Simulation summary

compound, space group, system, functional, conduction band minimum below the vacuum level [eV]
In5P3As2, C2, "(100) surface, 9.4 Å film", r2SCAN meta-GGA, 3.66
scandium sesquitelluride (Sc2Te3), Fddd, "(001)-oriented surface, 6.1 Å thick film", HISS, 3.76